First-principles data

1. Li2Mn3Si3O10 [C2/c]: HSE ΔEf -2.51 eV per atom
2. FeLaSi [#187]: r²SCAN cell volume per atom 22.2 Å³/atom
3. Y2Tc2O7 [Fd-3m]: r²SCAN energy of the lowest non-altermagnetic order relative to the lowest altermagnetic order -6.0 meV per magnetic atom
4. Hg2MnF6 [Pca21]: r²SCAN+U+rVV10 calculated Eg 0.00 eV